DFT results

Crystal	Space group	Theory	Cell volume per atom [Å³ per atom]
half-Heusler yttrium palladium bismuthide	-	PBEsol	24.3
CdHgZnS3	P3m1	SevenNet-0 (machine-learned potential)	24.4